{"formula": "Na2CuRhCl6", "sg": "R3", "xc": "r2SCAN shifted to the HSE06 gap", "refractive index at long wavelengths": 2.44, "electronic permittivity": 5.93, "refractive index at 589 nm": 3.40, "birefringence at long wavelengths": 0.043, "birefringence at 589 nm": 0.150, "onset of direct absorption at 1 per μm [eV]": 2.24}
{"formula": "trigonal SnAgLiCl6", "sg": "P-31c, trigonal", "xc": "r2SCAN shifted to the HSE06 gap", "refractive index at long wavelengths": 1.90, "electronic permittivity": 3.59, "refractive index at 589 nm": 1.96, "birefringence at long wavelengths": 0.004, "birefringence at 589 nm": 0.010, "Abbe number": 17}
{"formula": "trigonal Pb2KRbAs2", "sg": "P3m1, trigonal", "xc": "r2SCAN+rVV10 shifted to the HSE06 gap", "refractive index at long wavelengths": 3.28, "electronic permittivity": 10.8, "refractive index at 589 nm": 3.92, "birefringence at long wavelengths": 0.460, "birefringence at 589 nm": 1.128, "onset of direct absorption at 1 per μm [eV]": 0.85}
{"formula": "SrCdAsF", "sg": "P4/nmm", "xc": "r2SCAN shifted to the HSE06 gap", "refractive index at long wavelengths": 2.78, "electronic permittivity": 7.73, "refractive index at 589 nm": 3.19, "birefringence at long wavelengths": 0.178, "birefringence at 589 nm": 0.354, "onset of direct absorption at 1 per μm [eV]": 1.66}
{"formula": "elpasolite EuNaCs2Cl6", "xc": "r2SCAN+rVV10 shifted to the HSE06 gap", "refractive index at long wavelengths": 1.67, "electronic permittivity": 2.78, "refractive index at 589 nm": 1.72, "onset of direct absorption at 1 per μm [eV]": 2.62, "calculated onset above band gap [eV]": 0.09, "onset of direct absorption at 10 per μm [eV]": 7.75}
{"formula": "triclinic C6H10MnN8O", "sg": "P-1, triclinic", "xc": "r2SCAN+rVV10 shifted to the HSE06 gap", "refractive index at long wavelengths": 1.82, "electronic permittivity": 3.30, "refractive index at 589 nm": 1.88, "birefringence at long wavelengths": 0.329, "birefringence at 589 nm": 0.367, "onset of direct absorption at 1 per μm [eV]": 2.66}
{"formula": "C8H10Cl2MnN4O2", "sg": "C2/c", "xc": "r2SCAN+rVV10 shifted to the HSE06 gap", "refractive index at long wavelengths": 1.76, "electronic permittivity": 3.11, "refractive index at 589 nm": 1.81, "birefringence at long wavelengths": 0.139, "birefringence at 589 nm": 0.148, "Abbe number": 17}
{"formula": "C15H11CrNO3", "sg": "P-1", "xc": "r2SCAN+rVV10 shifted to the HSE06 gap", "refractive index at long wavelengths": 1.93, "electronic permittivity": 3.72, "refractive index at 589 nm": 2.01, "birefringence at long wavelengths": 0.210, "birefringence at 589 nm": 0.239, "Abbe number": 15}
{"formula": "monoclinic YTaP2O12S", "sg": "Cc, monoclinic", "xc": "r2SCAN shifted to the HSE06 gap", "refractive index at long wavelengths": 1.65, "electronic permittivity": 2.71, "refractive index at 589 nm": 1.67, "birefringence at long wavelengths": 0.020, "birefringence at 589 nm": 0.024, "Abbe number": 38}
{"formula": "monoclinic C5H3ClCuN2O2", "sg": "Pc, monoclinic", "xc": "r2SCAN+rVV10 shifted to the HSE06 gap", "refractive index at long wavelengths": 1.80, "electronic permittivity": 3.25, "refractive index at 589 nm": 1.85, "birefringence at long wavelengths": 0.150, "birefringence at 589 nm": 0.160, "Abbe number": 22}
{"formula": "Pb2(C2O4)Cl2", "sg": "C2/m", "xc": "r2SCAN shifted to the HSE06 gap", "refractive index at long wavelengths": 2.03, "electronic permittivity": 4.12, "refractive index at 589 nm": 2.09, "birefringence at long wavelengths": 0.154, "birefringence at 589 nm": 0.162, "Abbe number": 25}
{"formula": "orthorhombic MnRb2O4", "sg": "Pnma, orthorhombic", "xc": "r2SCAN+U shifted to the HSE06 gap", "refractive index at long wavelengths": 1.84, "electronic permittivity": 3.40, "refractive index at 589 nm": 2.01, "birefringence at long wavelengths": 0.036, "birefringence at 589 nm": 0.108, "onset of direct absorption at 1 per μm [eV]": 2.09}
{"formula": "tetragonal SnPbCa4", "sg": "P4/mmm, tetragonal", "xc": "r2SCAN shifted to the HSE06 gap with spin–orbit coupling", "refractive index at long wavelengths": 3.26, "electronic permittivity": 10.6, "refractive index at 589 nm": 3.40, "birefringence at long wavelengths": 0.003, "birefringence at 589 nm": 0.046, "onset of direct absorption at 1 per μm [eV]": 0.95}
{"formula": "orthorhombic BaLi2PH", "sg": "Cmcm, orthorhombic", "xc": "r2SCAN shifted to the HSE06 gap", "refractive index at long wavelengths": 2.55, "electronic permittivity": 6.52, "refractive index at 589 nm": 2.90, "birefringence at long wavelengths": 0.230, "birefringence at 589 nm": 0.249, "onset of direct absorption at 1 per μm [eV]": 2.29}
{"formula": "Mg2BiBr", "sg": "Cmcm", "xc": "r2SCAN+rVV10 shifted to the HSE06 gap", "refractive index at long wavelengths": 2.60, "electronic permittivity": 6.77, "refractive index at 589 nm": 3.04, "birefringence at long wavelengths": 0.502, "birefringence at 589 nm": 0.964, "onset of direct absorption at 1 per μm [eV]": 1.80}
{"formula": "monoclinic ZnC4O4·2H2O", "sg": "C2/c, monoclinic", "xc": "r2SCAN shifted to the HSE06 gap", "refractive index at long wavelengths": 1.69, "electronic permittivity": 2.84, "refractive index at 589 nm": 1.72, "birefringence at long wavelengths": 0.340, "birefringence at 589 nm": 0.376, "Abbe number": 32}
{"formula": "monoclinic TaO2F", "sg": "Cc, monoclinic", "xc": "r2SCAN shifted to the HSE06 gap", "refractive index at long wavelengths": 1.91, "electronic permittivity": 3.64, "refractive index at 589 nm": 1.96, "birefringence at long wavelengths": 0.270, "birefringence at 589 nm": 0.304, "Abbe number": 24}
{"formula": "cubic CdCa3F8", "sg": "Pm-3m, cubic", "xc": "r2SCAN shifted to the HSE06 gap", "refractive index at long wavelengths": 1.49, "electronic permittivity": 2.23, "refractive index at 589 nm": 1.50, "Abbe number": 93, "onset of direct absorption at 1 per μm [eV]": 7.93, "calculated onset above band gap [eV]": 0.61}
{"formula": "cubic K4HF3", "sg": "Pm-3m, cubic", "xc": "r2SCAN shifted to the HSE06 gap", "refractive index at long wavelengths": 1.45, "electronic permittivity": 2.09, "refractive index at 589 nm": 1.46, "Abbe number": 48, "onset of direct absorption at 1 per μm [eV]": 6.15, "calculated onset above band gap [eV]": 0.68}
{"formula": "rhombohedral NiTl2Li2F6", "sg": "R-3m, rhombohedral", "xc": "r2SCAN+U shifted to the HSE06 gap", "refractive index at long wavelengths": 1.73, "electronic permittivity": 2.99, "refractive index at 589 nm": 1.76, "birefringence at long wavelengths": 0.031, "birefringence at 589 nm": 0.034, "Abbe number": 33}
{"formula": "tetragonal AuCa8P5", "sg": "I-4, tetragonal", "xc": "r2SCAN shifted to the HSE06 gap", "refractive index at long wavelengths": 3.03, "electronic permittivity": 9.18, "refractive index at 589 nm": 3.87, "birefringence at long wavelengths": 0.078, "birefringence at 589 nm": 0.081, "onset of direct absorption at 1 per μm [eV]": 1.86}
{"formula": "monoclinic Ru2Cu3LiO6", "sg": "C2/m, monoclinic", "xc": "r2SCAN shifted to the HSE06 gap", "refractive index at long wavelengths": 3.22, "electronic permittivity": 10.3, "refractive index at 589 nm": 3.69, "birefringence at long wavelengths": 0.146, "birefringence at 589 nm": 0.991, "onset of direct absorption at 1 per μm [eV]": 1.60}
{"formula": "orthorhombic Bi4Se3S3", "sg": "Pmc21, orthorhombic", "xc": "r2SCAN+rVV10 shifted to the HSE06 gap", "refractive index at long wavelengths": 3.68, "electronic permittivity": 13.5, "refractive index at 589 nm": 4.88, "birefringence at long wavelengths": 0.346, "birefringence at 589 nm": 0.587, "onset of direct absorption at 1 per μm [eV]": 1.91}
{"formula": "triclinic V2O3", "sg": "P1, triclinic", "xc": "r2SCAN+U shifted to the HSE06 gap", "refractive index at long wavelengths": 2.35, "electronic permittivity": 5.52, "refractive index at 589 nm": 2.54, "birefringence at long wavelengths": 0.216, "birefringence at 589 nm": 0.257, "onset of direct absorption at 1 per μm [eV]": 2.54}